Computed values

Calculations on ordered Ti0.5Hf0.5Se2 (space group P-6m2) with PBE+D3(BJ) (remark: doubtful) yield a density of states within about 0.2 eV of the Fermi energy of 0.286 states/eV per atom.